Computed values

## InAlO3 (R-3c, rhombohedral)
SevenNet-l3i5 (machine-learned potential) results
lowest q = 0 optical phonon frequency ν_opt (minus sign if imaginary): -150.9 cm-1

## ReRu3 (P6_3/mmc, hexagonal), ε_biax = +0.75% in the (10-10) plane
DFT (PBEsol) results
N(E) within ~0.2 eV of E_F: 0.709 states/eV per atom
total energy per atom referenced to zero strain: 3.428 meV per atom
average in-plane stress (tensile positive): 5.523 GPa

## InAl2P3 (P3m1, trigonal)
hybrid DFT (HSE06) results
theoretical energy band gap: 1.89 eV

## TiTaNbMo3 (Cmm2, orthorhombic), applied [001]–[010] shear of +2.25%
rSCAN results
N(E) within ~0.2 eV of E_F: 0.906 states/eV per atom